formula; case; method; result
aqueous [CeF4(H2O)4] complex; trigonal dodecahedral, S = 0; ωB97M-V/SMD//B3LYP-D4 with no outer waters; "q_IAO(Ce) 1.35 e; mean IAO partial charge on the F ligands -0.49 e; average IAO charge per water ligand 0.16 e; most positive H atomic charge (IAO) 0.427 e"
aqueous species Ce(HO2)(H2O)6²⁺; "distorted square antiprismatic, doublet, ligand bound by 1 O and 1 OH, protonated at coordinated O; ligand, in any protonation state: peroxide"; ωB97M-V/SMD//B3LYP-D4 with no outer waters; "q_IAO(Ce) 1.49 e; IAO fragment charge of the HO2 ligand -0.47 e; average IAO charge per water ligand 0.16 e; most positive H atomic charge (IAO) 0.430 e; atomic spin population of cerium 1.01"
aqueous species Ce(C3H2O4)(H2O)8⁺; "tricapped trigonal prismatic, doublet, ligand bound by 1 carboxyl O; ligand, in any protonation state: malonate"; ωB97M-V/SMD//B3LYP-D4 with no outer waters; "q_IAO(Ce) 1.46 e; intrinsic atomic orbital charge on the malonate ligand -1.48 e; average IAO charge per water ligand 0.13 e; most positive H atomic charge (IAO) 0.427 e; atomic spin population of cerium 1.01"
aqueous [CeF5]²⁻; trigonal bipyramidal, doublet; ωB97M-V/SMD//B3LYP-D4 with no outer waters; "q_IAO(Ce) 1.38 e; mean IAO partial charge on the F ligands -0.68 e; atomic spin population of cerium 1.01"
aqueous species Ce(NO3)(OH)(H2O)6⁺; "distorted tricapped trigonal prismatic, doublet, ligand bound by 2 O; ligand, in any protonation state: nitrate"; ωB97M-V/SMD//B3LYP-D4 with no outer waters; "q_IAO(Ce) 1.39 e; IAO fragment charge of the NO3 ligand -0.76 e; average IAO charge per water ligand 0.15 e; q_IAO(OH ligand) -0.51 e; most positive H atomic charge (IAO) 0.427 e; atomic spin population of cerium 1.01"
[Ce(SO4)2(OH)(H2O)5]²⁻ dianion in the aqueous phase; "dodecahedral, doublet, ligand bound by 2 sulfuryl O; ligand, in any protonation state: sulfate"; ωB97M-V/SMD//B3LYP-D4 with no outer waters; "q_IAO(Ce) 1.35 e; mean IAO group charge of a coordinated SO4 unit -1.58 e; q_IAO(OH ligand) -0.55 e; average IAO charge per water ligand 0.07 e; most positive H atomic charge (IAO) 0.415 e; atomic spin population of cerium 1.01"
aqueous species Ce(NH3)(OH)(H2O)6²⁺; distorted square antiprismatic, doublet; ωB97M-V/SMD//B3LYP-D4 with no outer waters; "q_IAO(Ce) 1.39 e; intrinsic atomic orbital charge on the ammonia ligand 0.20 e; average IAO charge per water ligand 0.15 e; q_IAO(OH ligand) -0.46 e; most positive H atomic charge (IAO) 0.428 e; atomic spin population of cerium 1.01"